First-principles data

formula & case & method & remark & lattice thermal conductivity at 300 K with defect scattering from the mass difference only [W/(m K)] \\
\hline
4H-carborundum & substitutional I impurity at the C site ($\mathrm{I_{C}}$), 4H phase, 1×10²⁰ cm⁻³ defects on C h sites, charge state +3, without free-carrier scattering, orientationally averaged & PBEsol (partly with r2SCAN force constants) + T-matrix and Boltzmann transport & the same calculation in r2SCAN missed its lab check on dopants that give free carriers; from a small supercell, whose images affect the defect strongly & 145 \\